Simulation summary

At the DFT-PBEsol level, the band of the antisymmetric Si-O stretch of O bonded to two Si (the lower in wavenumber of 2 such; one mode per cell) at the reacting site after the step O-H* + O-SiCl3* → (O)2SiCl2* + HCl (earlier: SiCl4 binds at O-H and loses Cl as HCl) on a-SiO₂ (4.1 OH/nm²) (lateral cell size 1.5 nm²) (remark: not checked against measurements; one small patch, and a learned potential made the glass; the product may have lower forms; rough, from few k-points) shows a total in-plane IR intensity per cell (both components added) of 190 km/mol.

At the rev-vdW-DF2 level, the band of the scissor of NH2 bonded to Si (6 modes per cell) at the reacting site before the step N-MoF5* + NH3 → N-MoF4(NH2)* + HF (earlier: MoF6 binds at N-H and loses F as HF; one surface proton had also moved) on β-Si3N4(0001) with 6.0 NH2 and 6.0 NH per nm² (1.5 nm² cell) (remark: not checked against measurements) shows an integrated IR absorption intensity per cell, polarised along the surface normal of 140 km/mol.

According to DFT-PBEsol, the band of the antisymmetric deformation of CH3 bonded to Si (18 modes per cell) on Si(111) with each topmost Si atom capped by a single CH₃ group (lateral cell size 1.2 nm²) (remark: not checked against measurements; rough, from few k-points) has a total in-plane IR intensity per cell (both components added) of 46 km/mol.